With DFT-r2SCAN, we obtain for a Zn atom (bonded to 4 O at 1.90 to 2.06 Å) in melt-quenched amorphous InGaZnO₄ (quench rate 3 K/ps) (defect-free, quenched sample 1) (remark: such values missed their lab check; a learned potential made the glass) a C_Q(⁶⁷Zn) of -24.0 MHz and an electric field gradient asymmetry parameter of 0.18.